DFT results

Calculations on the reaction AsH3(g) → AsH2* + H* (dissociative adsorption; AsH2 goes to the Ga atom and H to the Sb atom) at two bonded surface atoms (bare Ga and bare Sb) on clean GaSb(110) (1.58 nm² cell) with transition-state theory on RPBE//r2SCAN+rVV10 (remark: r2SCAN+rVV10 missed its lab check on barriers) yield a decadic logarithm of the rate per available site in 1/s, from the gas phase over the barrier, at 1 Torr and 400 °C of -4.5, a decadic logarithm of the rate per available site in 1/s, from the gas phase over the barrier, at 1 Torr and 550 °C of -3.1 and a decadic logarithm of the rate per available site in 1/s, from the gas phase over the barrier, at 1 Torr and 700 °C of -2.1.
With transition-state theory on rev-vdW-DF2//r2SCAN+rVV10, we obtain for the etch step (*Ge)GeF3 + HCl(g) → *GeH + GeClF3(g) (HCl breaking the last Ge-Ge back bond; once the site has reacted with 2 F2) on F-Ge(100) surface (2×1, 1 F on each dimer atom) (1.28 nm² surface cell) (remark: r2SCAN+rVV10 missed its lab check on barriers; other bonds change too) a log base 10 of the number of barrier crossings per second per open site from the gas at 25 °C and 1 Torr of -16.1, a log base 10 of the number of barrier crossings per second per open site from the gas at 250 °C and 1 Torr of -8.2, a log base 10 of the number of barrier crossings per second per open site from the gas at 600 °C and 1 Torr of -3.8, a common logarithm of the rate coefficient in s⁻¹ for crossing the barrier from the adsorbed state at 25 °C of -11.5, a common logarithm of the rate coefficient in s⁻¹ for crossing the barrier from the adsorbed state at 250 °C of -1.3 and a common logarithm of the rate coefficient in s⁻¹ for crossing the barrier from the adsorbed state at 600 °C of 4.1.
Calculations on the etch step (*Si)2(*SiI)SiI + H2O(g) → (*Si)2SiI(OH) + *SiHI (H2O breaking the Si-Si dimer bond) on Si(100)-(2×1), with one I on each dimer atom (1.18 nm² cell) with transition-state theory on rev-vdW-DF2//r2SCAN+rVV10 (remark: r2SCAN+rVV10 missed its lab check on barriers; a higher saddle may lie on the way; a lower path may exist; includes the strain of a crowded layer) yield a log base 10 of the number of barrier crossings per second per open site from the gas at 25 °C and 1 Torr of -30.3, a log base 10 of the number of barrier crossings per second per open site from the gas at 250 °C and 1 Torr of -16.3, a log base 10 of the number of barrier crossings per second per open site from the gas at 600 °C and 1 Torr of -8.7 and a common logarithm of the rate coefficient in s⁻¹ for crossing the barrier from the adsorbed state at 25 °C of -24.0.
With transition-state theory on HSE06-D3(BJ)//r2SCAN+rVV10, we obtain for the reaction O-Ti(OiPr)3* + H2O → O-Ti(OH)(OiPr)2* + iPrOH (co-reactant's ligand exchange; following O-H* + Ti(OiPr)4 → O-Ti(OiPr)3* + iPrOH; the grafted Ti is bonded to two O of the surface) on hydroxylated m-HfO$_{2}$($\bar{1}$11) with 2.3 terminal and 2.3 bridging OH groups per nm² (1.31 nm² surface cell) (remark: r2SCAN+rVV10 missed its lab check on barriers; the barrier may be largely the molecule's release from another site) a decadic logarithm of the rate per available site in 1/s, from the gas phase over the barrier, at 1 Torr and 300 °C of -2.0, a decadic logarithm of the rate per available site in 1/s, from the gas phase over the barrier, at 1 Torr and 400 °C of -1.4, a log10 of the rate coefficient in s⁻¹ for crossing the barrier out of the adsorbed state at 100 °C of -8.1, a log10 of the rate coefficient in s⁻¹ for crossing the barrier out of the adsorbed state at 200 °C of -3.7, a log10 of the rate coefficient in s⁻¹ for crossing the barrier out of the adsorbed state at 300 °C of -0.9 and a log10 of the rate coefficient in s⁻¹ for crossing the barrier out of the adsorbed state at 400 °C of 1.2.
With transition-state theory on rev-vdW-DF2//r2SCAN+rVV10, we obtain for the reaction H(g) + F* → HF(g) (abstraction by a radical) at a surface C atom on diamond (110) face with all other surface sites capped by H atoms (adjacent C-H group, surface supercell of 1.07 nm²) (remark: r2SCAN+rVV10 missed its lab check on barriers) a decadic logarithm of the rate per available site in 1/s, from the gas phase over the barrier, at 1 Torr and 700 °C of 3.5, a decadic logarithm of the rate per available site in 1/s, from the gas phase over the barrier, at 1 Torr and 900 °C of 3.9 and a decadic logarithm of the rate per available site in 1/s, from the gas phase over the barrier, at 1 Torr and 1100 °C of 4.2.
Calculations on the reaction O-Mg(C5H5)* + H2O2 → O-Mg(OOH)* + CpH (co-reactant's ligand exchange; following O-H* + MgCp2 → O-Mg(C5H5)* + CpH; the grafted Mg is bonded to one O and one OH of the surface) on α-cristobalite SiO$_{2}$(101) surface with 4.9 single silanol groups/nm² (1.63 nm² supercell) with transition-state theory on HSE06-D3(BJ)//r2SCAN+rVV10 with a ωB97M-V cluster correction (remark: r2SCAN+rVV10 missed its lab check on barriers; a lower path may exist; the products lie above the transition state) yield a decadic logarithm of the rate of passage over the barrier (s⁻¹ per empty site) starting from gas at 1 Torr and 200 °C of 4.9, a decadic logarithm of the rate of passage over the barrier (s⁻¹ per empty site) starting from gas at 1 Torr and 300 °C of 4.3, a decadic logarithm of the rate of passage over the barrier (s⁻¹ per empty site) starting from gas at 1 Torr and 400 °C of 4.0, a common logarithm of the rate coefficient in s⁻¹ for reaction from the adsorbed state at T = 100 °C of 6.5, a common logarithm of the rate coefficient in s⁻¹ for reaction from the adsorbed state at T = 200 °C of 7.8 and a common logarithm of the rate coefficient in s⁻¹ for reaction from the adsorbed state at T = 300 °C of 8.6.
With transition-state theory on RPBE//r2SCAN+rVV10, we obtain for the etch step SOCl2(g) → Cl (on 1 Ga) + SOCl (on 1 P) (SOCl2 breaking its S-Cl bond) on unpassivated GaP(110) surface (1.25 nm² surface cell) (remark: not checked against measurements) a log10 of the rate in s⁻¹ at which a free site reacts over the barrier with the gas at 1 Torr, 600 °C of -0.5.
Calculations on the reaction B-N-H* + SiH2Cl2 → B-N-SiH2Cl* + HCl (next cycle's ligand exchange; following N-H* + BCl3 → N-BCl2* + HCl and then N-BCl2* + NH3 → N-BCl(NH2)* + HCl and then N-BCl(NH2)* + NH3 → N-B(NH2)2* + HCl; the grafted B is bonded to one NH of the surface) on β-Si3N4(0001) with 6.0 NH2 and 6.0 NH per nm² (1.50 nm² cell) with transition-state theory on RPBE//r2SCAN+rVV10 (remark: r2SCAN+rVV10 missed its lab check on barriers; the products lie above the transition state; this method's largest rise lies between other states) yield a decadic logarithm of the rate of passage over the barrier (s⁻¹ per empty site) starting from gas at 1 Torr and 100 °C of -7.0, a decadic logarithm of the rate of passage over the barrier (s⁻¹ per empty site) starting from gas at 1 Torr and 200 °C of -5.3, a decadic logarithm of the rate of passage over the barrier (s⁻¹ per empty site) starting from gas at 1 Torr and 300 °C of -4.2 and a decadic logarithm of the rate of passage over the barrier (s⁻¹ per empty site) starting from gas at 1 Torr and 400 °C of -3.5.
With transition-state theory on r2SCAN+rVV10, we obtain for the ligand transfer F* + SOCl2 → Cl* + SOFCl, which hands Cl to the added Zr atom (originally bonded to 6 F) on β-phase ZrF$_{4}$(100) with a single added ZrF$_{4}$ unit (1.54 nm² surface cell) (remark: this method missed its lab check on barriers; a higher saddle may lie on the way; the barrier may be largely the molecule's release from another site) a log10 of the rate in s⁻¹ at which a free site reacts over the barrier with the gas at 1 Torr, 150 °C of -3.7, a log10 of the rate in s⁻¹ at which a free site reacts over the barrier with the gas at 1 Torr, 250 °C of -2.9, a log10 of the rate in s⁻¹ at which a free site reacts over the barrier with the gas at 1 Torr, 350 °C of -2.3, a log10 of the unimolecular rate constant in s⁻¹ at 150 °C, adsorbed state to transition state of -1.9, a log10 of the unimolecular rate constant in s⁻¹ at 250 °C, adsorbed state to transition state of 1.0 and a log10 of the unimolecular rate constant in s⁻¹ at 350 °C, adsorbed state to transition state of 2.9.